According to r2SCAN, BaPaPO2 in P4mm, tetragonal has an effective mass of conduction electrons within the a–b plane of 10 m_e and a conduction-band effective mass along c of 21 m_e. According to r2SCAN+U, Na2UNbO6 in P4mm, tetragonal has an effective mass of conduction electrons within the a–b plane of 3.2 m_e and a conduction-band effective mass along c of 25 m_e. According to r2SCAN+rVV10, Y2InCl7 in Pnma, orthorhombic has an effective electron mass in the b direction of 0.87 m_e, a conduction-band effective mass along c of 1.9 m_e and an electron effective mass along the a axis of 11 m_e. According to r2SCAN+U, NiV3O8 in P1, triclinic has an effective mass mn* for electrons 3° away from the a axis of 2.5 m_e, a conduction-band effective mass 14° off the ac-plane normal of 5.7 m_e and an electron effective mass at 13° from the c axis of 14 m_e. At the r2SCAN+rVV10 level, Cs2GeO2S in C2/m, monoclinic shows a mn* at 16° to the bc-plane normal of 0.33 m_e, an effective electron mass in the b direction of 0.49 m_e and an electron effective mass at 16° from the c axis of 0.52 m_e. At the r2SCAN level, TbHoO2(CN2) in P3m1, trigonal shows an effective mass of conduction electrons within the a–b plane of 0.61 m_e and a conduction-band effective mass along c of 1.3 m_e. According to r2SCAN+rVV10, NaSrYCl6 in P-31c has an effective mass of conduction electrons within the a–b plane of 1.7 m_e and a conduction-band effective mass along c of 4.4 m_e. At the r2SCAN+rVV10 level, CsSrBi in P4/nmm, tetragonal shows an effective mass of conduction electrons within the a–b plane of 0.19 m_e and a conduction-band effective mass along c of 0.23 m_e. According to r2SCAN+U, perovskite SmTiO3 has a conduction-band effective mass along c of 1.8 m_e, an electron effective mass along the a axis of 3.4 m_e and an effective electron mass in the b direction of 3.8 m_e. At the r2SCAN+U+rVV10 level, MgMn2Br6 in C2/m, monoclinic shows an effective electron mass in the b direction of 0.66 m_e. According to r2SCAN+U, NaNi2RuO6 in R3 has an effective mass of conduction electrons within the a–b plane of 3.9 m_e and a conduction-band effective mass along c of 5.9 m_e. At the r2SCAN level, KCN4HO5 in Cc, monoclinic shows an effective electron mass in the b direction of 3.6 m_e, a conduction-band effective mass at 8° from the normal to the (001) plane of 6.1 m_e and an effective mass mn* for electrons 8° away from the a axis of 9.2 m_e. According to r2SCAN+rVV10, PBr5 in Pbcm, orthorhombic has an effective electron mass in the b direction of 0.42 m_e, a conduction-band effective mass along c of 2.5 m_e and an electron effective mass along the a axis of 4.0 m_e. At the r2SCAN level, BiScO4 in P2/c, monoclinic shows an effective electron mass in the b direction of 0.36 m_e, a mn* at 18° to the bc-plane normal of 0.37 m_e and an electron effective mass at 18° from the c axis of 0.77 m_e. At the r2SCAN+U level, PuMoF6 in C2/m, monoclinic shows an effective electron mass in the b direction of 20 m_e and an effective mass mn* for electrons 5° away from the a axis of 20 m_e. At the r2SCAN+U level, Ca3Cr2O7 in I4/mmm, tetragonal shows an effective mass of conduction electrons within the a–b plane of 19 m_e and a conduction-band effective mass along c of 42 m_e. At the r2SCAN+rVV10 level, Li2In2TeS3 in C2, monoclinic shows an effective mass mn* for electrons 20° away from the a axis of 0.30 m_e, an effective electron mass in the b direction of 0.31 m_e and a conduction-band effective mass at 20° from the normal to the (001) plane of 0.34 m_e. According to r2SCAN, NaTlP2O6 in C2/c has a conduction-band effective mass at 27° from the normal to the (001) plane of 0.59 m_e, a conduction-band effective mass at 4° from [10−1] of 0.64 m_e and an effective electron mass in the b direction of 0.73 m_e. According to r2SCAN, CdTi(PO4)2 in C2/m, monoclinic has an effective electron mass in the b direction of 1.4 m_e, a conduction-band effective mass at 13° from the normal to the (001) plane of 14 m_e and an effective mass mn* for electrons 13° away from the a axis of 36 m_e. At the r2SCAN+rVV10 level, HgICl2 in P-1 shows an electron effective mass along the a axis of 0.036 m_e, an effective electron mass in the b direction of 13 m_e and a conduction-band effective mass normal to the (001) plane of 26 m_e. At the r2SCAN level, RbK2DyV2O8 in P-3m1, trigonal shows an effective mass of conduction electrons within the a–b plane of 1.4 m_e and a conduction-band effective mass along c of 3.5 m_e. At the r2SCAN level, BaGe2O5 in Cmce, orthorhombic shows an effective electron mass in the b direction of 0.28 m_e, an electron effective mass along the a axis of 0.29 m_e and a conduction-band effective mass along c of 0.47 m_e. According to r2SCAN, Na4TlF5 in C2/m, monoclinic has an effective electron mass in the b direction of 0.21 m_e. According to r2SCAN, RhPSe in Pmn21 has a conduction-band effective mass along c of 0.37 m_e, an effective electron mass in the b direction of 0.43 m_e and an electron effective mass along the a axis of 0.53 m_e.